## Mg2CdN2 (space group I4/mmm)
DFT (r2SCAN) results
enthalpy of formation: -0.41 eV per atom

## PbSe2 (space group P6_3mc)
HSE06+D3 results
net magnetic moment μ: 0.00 Bohr magnetons per atom